| compound | symmetry | case | theory | remark | result |
|---|---|---|---|---|---|
| yttrium indium telluride YIn3Te4 | R-3m | V(Y)[0], 32-atom cell, from the pure elements | HSE06 | doubtful: it includes the strain energy of another functional's geometry | defect formation energy 4.0 eV |
| La8IrPt5 | I-4 | neutral Ir-on-Pt antisite (site 2 of 2), 28-atom cell | r2SCAN | - | density of states within about 0.4 eV of the Fermi level 0.809 states/eV per atom |
| zirconium niobium carbide Zr4NbC5 | I4/mmm | Hf(Nb), 1 in 5 | SG4 | - | density of states within about 0.4 eV of the Fermi level 0.210 states/eV per atom |
| TiCo4Ge6 | I-42m | - | MACE-MPA-0 (machine-learned potential) | without LO-TO splitting | top optical phonon 299 cm⁻¹ |
| vanadium tungsten germanide V3W3Ge2 | R32 | (10-10) face, 5.9 Å film | PBEsol | - | work function 4.3 eV |
| Co-Ir-Ru compound CoIrRu16 | C2/m | - | r2SCAN | - | energy of formation 0.1 eV per atom |
| GeBiSbSe4 | Pm | - | LDA | doubtful: the gap is so narrow that the bands may be inverted | hole mass (harmonic mean over directions) 0.304 m_e |
| Ni-Cu compound Ni7Cu3 | C2/m | - | PBEsol | - | volume 11 Å³ per atom |
| strontium titanium oxide SrTiO3 | R-3 | (10-11) face, 17.8 Å film | HSE06 | - | mean distance to the nearest neighbour 1.971 Å; distance between the film's outermost nuclei 17.31 Å; shortest distance between two atoms 1.745 Å |
| Ir-Co-Al compound Ir4CoAl5 | P4/mmm | (101) face, 11.6 Å film | LDA | doubtful | work function 4.1 eV |
| Fe-Ni compound Fe2Ni7 | P-31m | - | r²SCAN+rVV10 | - | density of states within about 0.2 eV of the Fermi level 0.834 states/eV per atom; spin polarisation near the Fermi level -65.17 %; largest spin moment on one atom 3.011 μB |
| cadmium zinc selenide Cd5ZnSe6 | P1 | Au(Cd) (site 1 of 5), 1 in 10 | r2SCAN | - | lattice constant a 4.204 Å; lattice constant b 6.993 Å; lattice constant c 11.41 Å; mean distance from the doped site to its 4 nearest neighbours 2.594 Å; change in volume per atom -1.058 % |
| B20 PdAl | - | Ge(Al), 1 in 16 | SevenNet-0 (machine-learned potential) | - | substitution energy 0.9 eV |
| ilmenite CdTiO3 | R-3 | - | PBEsol | - | onset of strong absorption (10 per μm) 3.384 eV; reflectance at 589 nm 20.07 %; refractive index at 589 nm 2.623; extinction coefficient at 589 nm 0.000; refractive index at 193 nm 2.242; extinction coefficient at 193 nm 1.344 |
| barium tin oxide BaSn2O3 | C2/c | - | PBEsol | doubtful | mean electron mass 0.63 electron masses |
| indium aluminum selenide InAlSe3 | Cc | Ge(In), 1 in 6 | LDA | doubtful | net spin moment of the cell 0.356 μB; largest spin moment on one atom 0.061 μB |
| SrNi2F6 | P-31m | Fe substituting for Ni, 1 in 6 | r2SCAN | doubtful | computed widest gap near the Fermi level 2.296 eV; computed gap between filled and empty levels 0.788 eV |
| HfVF6 | Fm-3m | Ti substituting for V, 1 in 4 | r2SCAN | - | net spin moment of the cell 11 μB; largest spin moment on one atom 2.421 μB |
| La-Ni-In compound LaNi2In | P63/mmc | (10-10) face, 11.5 Å film | r2SCAN | - | density of states within about 0.2 eV of the Fermi level 0.753 states/eV per atom |
| InGa2As2Sb | Cm | V(In)[0], 36-atom cell, from the pure elements | HSE06 | doubtful: it includes the strain energy of another functional's geometry | defect formation energy 3.9 eV |
| calcium tungsten oxide CaWO4 | I41/amd | N(O), 1 in 24 | HSE06 | doubtful: differences from other cells or methods may come from unequal k-meshes, smearings or other settings | largest spin moment on one atom 0.627 μB |
| Co-Ni-Cu compound Co2Ni2Cu | P-3m1 | (10-10) face, 4.3 Å film | PBEsol | - | computed band gap 0.0 eV |
| Fe-Co compound Fe7Co2 | P-3m1 | (10-10) face, 3.4 Å film | PBEsol | - | net moment 2.5 μB per atom |
| zinc lead fluoride ZnPbF6 | R-3 | (10-10) face, 4.6 Å film | r2SCAN | - | electron affinity 8.2 eV |
| anti-CdI2-type Ti2O | - | Nb(Ti), 1 in 18 | GAM | - | density of states within about 0.4 eV of the Fermi level 0.433 states/eV per atom |
| Mg-Fe-Ga compound Mg2FeGa3 | Cmcm | - | optPBE-vdW | - | density of states within about 0.4 eV of the Fermi level 0.449 states/eV per atom; spin polarisation near the Fermi level -15.23 %; largest spin moment on one atom 1.552 μB |
| BaSO4 | Pnma | - | optB88-vdW | - | computed smallest direct gap 6.325 eV |
| vanadium gallium carbide V2GaC | P63/mmc | Ir(Ga), 1 in 8 | LDA | - | density of states within about 0.4 eV of the Fermi level 0.572 states/eV per atom |
| Ni-Co-Cu-Al compound Ni6Co4CuAl | Imm2 | - | MACE-MPA-0 (machine-learned potential) | - | shear modulus (Hill average) 92.06 GPa; Young's modulus (Hill average) 237.7 GPa; highest zone-centre vibration of the computed cell 313.0 cm⁻¹; energy of mixing from Ni6Cu5Al and Ni6Co5Al in the Immm structure 16.77 meV/atom; Poisson's ratio (Hill average) 0.291; longitudinal speed of sound in a polycrystal 6.097 km/s |
| beta-RbCrCl3 | C2/m | (100) surface, 12.0 Å film | LDA | not the ground state | electron affinity 3.5 eV |
| ordered In0.25Ga0.5Al0.25As | C2/m | V(In)[0], 32-atom cell | v2-sregTM | - | density of states within about 0.4 eV of the Fermi level 0.408 states/eV per atom |
| Mg-Y-Au-In compound Mg2Y3Au3In | Amm2 | - | PBEsol | - | energy of formation -0.8 eV per atom |